{"compound": "hydrolysis of the Si–O bond in the SiO2 cluster model Si(OH)2F-OSi(OH)3 by H2O in aqueous solution", "system": "neat H₂O, associative path, 2 added explicit H₂O", "method": "LC-ωPBE-D3(BJ)/SMD//B3LYP-D4", "remark": "this method missed its lab check", "largest free energy barrier at 25 °C measured from the reactants or any preceding minimum [kJ/mol]": 58.7, "log10 of the pseudo-first-order Eyring rate constant per bond in s⁻¹ at 25 °C in pure water": 2.5}
{"compound": "non-crystalline Ga2O3", "system": "Ga atom (bonded to 4 O; 2.53 Å from the defect) at interstitial H (charge -1; as a hydroxyl; nearest metals Ga at 2.5 Å, Ga at 2.5 Å, Ga at 2.7 Å, Ga at 3.2 Å and Ga at 3.2 Å)", "method": "LAK on r2SCAN geometries", "remark": "such values missed their lab check; a learned potential made the glass; metals trap two of the electrons; the sign means little, as η is near 1", "quadrupole interaction constant C_Q of the ⁷¹Ga nucleus [MHz]": 18.3}
{"compound": "amorphous W2C with one added Y atom", "system": "relaxed from the largest voids, site-averaged", "method": "PBEsol on r2SCAN geometries", "remark": "not checked against measurements; a learned potential made the glass", "formation energy in the Y-rich limit (bulk Y reference) [eV]": 0.16}
{"compound": "c-BN", "system": "v_N–H_i center, charge +1, nearly C3v symmetry, atom: the defect's H, with 1 B as neighbours", "method": "r2SCAN", "on-site force constant along the stiffest axis (all other atoms fixed) [eV/Å²]": 16.8, "on-site force constant along the intermediate principal axis (all other atoms fixed) [eV/Å²]": 4.25, "minimum principal value of the onsite force-constant tensor Φii (all other atoms clamped) [eV/Å²]": 3.90, "decrease in harmonic zero-point energy on replacing hydrogen with deuterium [meV]": 75}
{"compound": "(10-10) surface of AlN with one OH group bonded to each outermost aluminum and one hydrogen atom to each outermost nitrogen", "system": "band of the bend of OH bonded to Al (mixed with the Al-O stretch of OH bonded to Al; 3 modes per cell) at the reacting site before the step O-H* + SiMe3(NMe2) → O-SiMe3* + HNMe2, cell covering 0.9 square nanometres", "method": "r2SCAN+rVV10", "minimum harmonic wavenumber among the band's modes [cm-1]": 799, "harmonic vibrational frequency of the band's highest mode [cm-1]": 839}
{"compound": "monoclinic HfO2", "space_group": "P21/c", "system": "Te_O, charge +2, on the O site with 3 Hf at 2.04 to 2.14 Å, atom: Hf with 6 O at 2.02 to 2.44 Å and 1 Te at 2.60 Å, 2.5 Å from the defect", "method": "r2SCAN ΔSCF", "remark": "such values missed their lab check, which had only other elements; the frozen core may make Hf's shifts 10 to 20% too large; less sure, as charge may have moved towards the hole", "Hf 4f binding energy shift with respect to the pristine bulk [eV]": 0.05, "core-hole screening component of the hafnium 4f XPS chemical shift vs. the defect-free crystal [eV]": -0.31}
{"compound": "the reaction SiClI3* → SiClI2* + I* on Mo/Si-terminated tetragonal MoSi2(110)", "method": "RPBE//rev-vdW-DF2", "remark": "the barrier may be too low, as DFT didn't follow the whole path", "energy barrier for the surface reaction from the adsorbed initial state [eV]": 0.29, "transition-state energy referenced to the vapor-phase reactant [eV]": -1.14}
{"compound": "(100) silicon with a 2×1 dimer reconstruction and every dimer atom singly Br-terminated", "system": "etch step (*Si)2SiBr2 + HF(g) → (*Si)SiBr2F + *SiH (HF breaking the Si-Si back bond; once the site has reacted with 1 Br2), computational cell spanning 1.18 nm² in the surface plane", "method": "transition-state theory on r2SCAN+rVV10", "remark": "this method missed its lab check on barriers; includes the strain of a crowded layer; one ligand starts as a bridge to another atom", "log10 of the reaction rate per free site in s⁻¹ from the gas phase at 1 Torr and 25 °C": -22.0, "log10 of the reaction rate per free site in s⁻¹ from the gas phase at 1 Torr and 250 °C": -11.6, "log10 of the reaction rate per free site in s⁻¹ from the gas phase at 1 Torr and 600 °C": -5.9, "log10 of the rate constant in s⁻¹ for passage from the adsorbed state through the TS at 25 °C": -16.2, "log10 of the rate constant in s⁻¹ for passage from the adsorbed state through the TS at 250 °C": -4.6}
{"compound": "fully OH- and H-capped GaAs(110), with one OH atop each uppermost Ga and one H atop each uppermost As", "system": "etch step *Ga + *AsH2 + HBr(g) → *Ga-Br + AsH3(g) (HBr turning AsH2 into AsH3; once the site has reacted with 1 HBr), simulation cell with a 1.35 nm² cross-section parallel to the surface", "method": "ωB97M-V//r2SCAN+rVV10", "remark": "not checked against measurements; other bonds change too; the surface is metastable, as it has a lower form", "minimum ΔE_rxn over the sites sampled (separated reactants → separated products) [eV]": -0.45}
{"compound": "amorphous Ga-Zn oxide (Ga:Zn = 5:1)", "system": "O atom (bonded to 3 Ga; 3.37 Å from the defect) at an O vacancy (charge +2; the missing O was bonded to 2 Ga and 1 Zn; nearest metals Ga at 2.0 Å, Ga at 2.1 Å, Zn at 2.5 Å, Ga at 3.6 Å and Zn at 3.7 Å)", "method": "LAK on r2SCAN geometries", "remark": "such values missed their lab check; a learned potential made the glass", "electric quadrupole coupling constant C_Q of the O-17 nucleus [MHz]": 4.93}
{"compound": "W(110) (clean surface)", "system": "Cl atom (bonded to 3 W of the surface; one of 3 alike) of reacted WOCl4 (split into ClOW (on W) and 3 × Cl (on W)), areal coverage of 0.88 per square nanometer", "method": "r2SCAN ΔSCF on r2SCAN+rVV10 geometries", "remark": "its lab check passed, but had no case like this; other products may be lower", "Cl 2p3/2 binding energy (referenced to the Fermi level, calibrated to one measured line) [eV]": 199.53}
{"compound": "Rh", "space_group": "Fm-3m", "system": "free-standing 1.21 nm thick (110) film, thickness: 9 atomic layers, adsorbate: F (ordered, top side only), coverage: 9.8 atoms/nm²", "method": "RPBE on rescaled r2SCAN geometries", "remark": "not checked against measurements", "[E(slab + n F) − E(slab) − (n/2) E(F2)]/n without ZPE [eV]": -2.33}
{"compound": "amorphous InGaO_x (In/Ga = 3/1)", "system": "O atom (bonded to 2 In and 2 Ga; 2.59 Å from the defect) at an O vacancy holding two H (charge +2; as one H on metal and a hydroxyl; the missing O was bonded to 3 In and 1 Ga; nearest metals In at 2.1 Å, Ga at 2.2 Å, In at 2.2 Å, In at 2.5 Å and In at 3.4 Å)", "method": "r2SCAN", "remark": "such values missed their lab check; a learned potential made the glass", "electric quadrupole coupling constant C_Q of the O-17 nucleus [MHz]": 1.81, "asymmetry ηQ of the quadrupole coupling tensor": 0.73}
{"compound": "α-Al2O3", "space_group": "R-3c", "system": "La on Al's site next to a vacancy of O, net spin 1 μB at charge +3 and 0 μB at charge +2", "method": "HISS", "remark": "this method missed its lab check", "(+3/+2) CTL above the VBM [eV]": 0.76, "(+3/+2) CTL below the CBM [eV]": 8.69}
{"compound": "wurtzite AlN with Zn on 16.7% of the cation sites and Zr on 16.7% of the cation sites", "system": "(0001) film at 0% biaxial strain, one quasi-random Al32Zn8Zr8N48 cell, lowest unconstrained path found for polarization reversal in 48 formula units", "method": "LDA", "remark": "not checked against measurements", "polarization switching barrier [meV per formula unit]": 70.5}
{"compound": "low-density amorphous InGaZnO4 (5.24 g/cm³)", "system": "15 O atoms (those within 4 Å of the defect) at an O vacancy with one H 2.4 Å away (charge -1; as H on metal; the missing O was bonded to 1 Ga and 2 Zn; the metals nearest to the vacant site are Zn at 1.5 Å, Ga at 1.6 Å, Zn at 1.6 Å, Zn at 3.5 Å and Ga at 3.6 Å)", "method": "r2SCAN", "remark": "not checked against measurements; a learned potential made the glass; metals trap two of the electrons, and in HSE06 such forms are almost never as stable as charge +1; without the cell's charged background, about 0.2 eV higher per unit of positive charge", "average initial-state O 1s core-level binding energy shift relative to the same atoms in the defect-free structure [eV]": -0.12}
{"compound": "reactant-side complex (gas-phase protolysis, Al(CH3)(NH2)2 + NH3 → Al(NH2)3 + CH4)", "system": "spin multiplicity 1", "method": "ωB97M-V//ωB97X-D3(BJ)", "remark": "not checked against measurements", "H − H(separated reactants) at 298 K [kJ/mol]": -76.6}
{"compound": "protolytic elimination of HCl from NbCl3I2 + HI to form NbCl2I3 in the gas phase", "method": "ωB97M-V//ωB97X-D3(BJ)", "remark": "this method missed its lab check on transition metals' reaction enthalpies", "ΔrH(298 K) [kJ/mol]": 9.2, "ΔGr at 1 bar and 100 °C [kJ/mol]": 14.0, "ΔGr at 1 bar and 200 °C [kJ/mol]": 15.4, "ΔGr at 1 bar and 300 °C [kJ/mol]": 17.0, "ΔGr at 1 bar and 400 °C [kJ/mol]": 18.5}
{"compound": "clean (110) face of GaSb", "system": "neutral S atom on Sb's site, cell cross-section 1.58 nm² parallel to the surface", "method": "HSE06-D3(BJ)//r2SCAN+rVV10", "remark": "r2SCAN+rVV10 missed its lab check; may include the trapping of the dopant's carrier", "surface segregation energy from the 6th atomic layer, negative if favorable [eV]": -1.09, "E_seg (layer 6 → layer 2), negative if favorable [eV]": -0.48, "segregation energy from layer 6 to layer 4, negative if favorable [eV]": -0.18}
{"compound": "amorphous InZnO_x (In/Zn = 1/2)", "system": "O atom (bonded to 1 In and 3 Zn; 2.74 Å from the defect) at interstitial H (charge -1; as H on metal; nearest metals Zn at 1.6 Å, Zn at 1.9 Å, In at 2.2 Å, Zn at 3.0 Å and In at 3.4 Å)", "method": "r2SCAN", "remark": "not checked against measurements; a learned potential made the glass; usually not the lowest form at this charge; without the cell's charged background, about 0.2 eV higher per unit of positive charge; with the core hole its sign may differ", "initial-state chemical shift of the O 1s binding energy from its mean in the defect-free film [eV]": 0.03, "ΔEB(O 1s, initial state) with respect to the same site in the defect-free cell [eV]": -0.09}
{"compound": "first transition state in the aqueous oxidation of the Si-H bond of SiH3-H by H2O2 with F⁻", "system": "3 further explicit waters, etchant at 1 mol/L, its parts already together, multistep oxidation; at this point: Si-O forms and 2 H transfers", "method": "B3LYP-D4/C-PCM", "r(Si–H_leaving) [angstrom]": 1.487, "imaginary-mode frequency νi (magnitude) [cm-1]": 181, "Si···O distance for the bond being formed [angstrom]": 2.233, "angle of the bond being formed to the leaving-group bond [deg]": 76}
{"compound": "initially bare Ag(100), after adsorbing 24.1 O per nm²", "system": "reaction O(g) → O(surface), 1.33 nm² cell", "method": "RPBE//r2SCAN+rVV10", "remark": "r2SCAN+rVV10 missed its lab check; a rebuilt layer, which a real surface needn't reach; the slab may be too thin", "mean energy change of the reaction on going from zero to this coverage [eV]": -2.93}
{"compound": "gaseous Se(OH)(OiPr)", "system": "name: hydroxo(isopropoxo)selenium", "method": "binary-encounter-Bethe (BEB) theory on G0W0 levels//ωB97X-D3(BJ)", "remark": "not checked against measurements", "electron-impact ionization rate constant (Maxwellian EEDF, Te = 2 eV) [m³/s]": 4.5e-16, "electron-impact ionization rate constant (Maxwellian EEDF, Te = 3 eV) [m³/s]": 3.4e-15, "electron-impact ionization rate constant (Maxwellian EEDF, Te = 5 eV) [m³/s]": 2.1e-14, "electron-impact ionization rate constant (Maxwellian EEDF, Te = 10 eV) [m³/s]": 1.1e-13}
{"compound": "P21/c ZrO2 with 6.25% of the cations replaced by Er, charge-balanced by O vacancies at 1.56% site concentration", "system": "coherent with the (001) plane of the polar phase at 0% biaxial strain, in its own most stable orientation, one SQS supercell (Zr30Er2O63)", "method": "r2SCAN+rVV10", "remark": "not checked against measurements", "ΔE vs. polar Pca21 film [meV per formula unit]": -19.8}